Crystal; Case; Method; Defect formation energy with E_F halfway between the VBM and CBM [eV]
zinc metagermanate ilmenite; point defect Li_Zn, at the allowed chemical potentials that minimize its formation energy; r2SCAN with HSE06 band edges; 0.73